First-principles data

Within DFT (r2SCAN), Zr diffusion along the Σ3(111)[1-10] symmetric tilt GB in fcc Al (remark: this method missed its lab check) is found to have an energy change on segregation from the lowest-energy site in bulk Al (negative if energetically favourable) of -0.23 eV.